- NaGaI4 (I-4): GW (G0W0@r2SCAN) calculated band gap 5.34 eV
- InAuSb₂ (Pmm2, no. 25): DFT-LDA calculated band gap 0.00 eV
- ordered Zr₀.₅Ti₂.₅Te₂ (Cmmm, no. 65): optB88-vdW density of states within about 0.4 eV of the Fermi level 0.838 states/eV per atom
- tantalum monophosphide (P-62m, no. 189): optB86b-vdW volume 17.9 Å³/atom
- NiNbTe (P3m1, no. 156), with the lattice vectors of NiSbTe: rVV10 mean distance to the nearest neighbour 2.515 Å, mean distance from the Nb site to its 3 nearest neighbours 2.452 Å
- ScGe₂NbO₈ (I-4, no. 82): rMS-RPBEl calculated smallest direct gap 3.216 eV
- titanium trisulphide (Cmcm, no. 63), -1.5% (010) biaxial strain: DFT-LDA energy relative to the unstrained cell 3.969 meV/atom, mean in-plane stress, positive in tension -2.498 GPa
- GaSeH (P1): HSE06+D3(BJ) calculated smallest direct gap 2.977 eV
- ordered Ti₀.₅Hf₀.₅Ga₀.₅Al₀.₅ (Pmmm, no. 47), with the lattice vectors of TiNbGaAl: rMS-RPBEl density of states within about 0.2 eV of the Fermi level 0.636 states/eV per atom, mean Fermi velocity 4.936 10⁵ m/s
- Mo4CoP (I422), on the lattice of Ta4CoP: HSE density of states within about 0.2 eV of the Fermi level 0.670 states/eV per atom
- Rb2NaInF6 (I4/m), +3.6% biaxial strain in the (110) plane, other dimensions held: HSE calculated band gap 7.48 eV
- ZrMo (P4/nmm, no. 129): HSE03 (remark: doubtful) mean Fermi velocity 4.098 10⁵ m/s